Calculated properties

* Hf2ZrGa3 (space group Cmmm): HSE06 enthalpy of formation -0.5 eV per atom
* SnHf$_{3}$CGe$_{3}$ (space group P3m1), lattice parameters set to SnPb$_{3}$CGe$_{3}$ values: r2SCAN ⟨d$_{NN}$⟩ 2.517 Å, average Hf-site bond length (first coordination sphere) 2.614 Å
* YSeO$_{3}$F (space group P2$_{1}$/m), -0.75% uniaxial deformation along [100]: SCAN0 theoretical E$_{g}$ (direct) 6.531 eV
* Au$_{5}$Sn (space group R32), P = 15 GPa: PBEsol frequency of the lowest Γ-point optical mode (negative values denote imaginary frequencies) 54.42 cm-1
* CaMnTe2O8 (space group C2/m): HSE06 enthalpy of formation -1.3 eV per atom
* ordered InP$_{0.2}$Sb$_{0.8}$ (space group R3m), under biaxial strain of +3% in the (0001) plane: r²SCAN+SOC average volume per atom 35 Å³/atom
* Ti$_{8}$NbVCo$_{2}$ (space group I4/mmm), +3% biaxial (001) strain at constant perpendicular cell length: PBEsol DOS near E$_{F}$ (about ±0.4 eV) 1.661 states/eV per atom, strain-induced change in total energy 25.16 meV atom⁻¹, ⟨σ$_{∥}$⟩ (tension positive) 8.394 GPa
* Ba$_{5}$N$_{2}$S$_{2}$ (space group C2/m): PBEsol average volume per atom 29 Å³/atom
* ordered HfTa$_{0.5}$Nb$_{0.5}$Ge (space group Immm), +1.5% [001]/[010] shear strain: HSE06 theoretical bandgap energy 0.0 eV
* BeCd$_{3}$Te$_{3}$Se (space group R3m): r2SCAN average volume per atom 30 Å³/atom
* Al$_{2}$BiSbO$_{8}$ (space group Immm): SOGGA11 directionally averaged hole effective mass (harmonic mean) 1.446 mₑ, Voigt–Reuss–Hill shear modulus 107.1 GPa, E$_{Hill}$ 265.0 GPa, maximum zone-centre phonon frequency ω$_{max}$ of the modelled cell 740.0 cm-1, ΔE$_{mix}$ vs. Cmmm AlBiO$_{4}$ and Cmmm AlSbO$_{4}$ 5.080 meV atom⁻¹, Poisson's ratio (Hill) 0.237
* Ba2AlNbO6 (space group P4/mmm): HSE06 average volume per atom 13 Å³/atom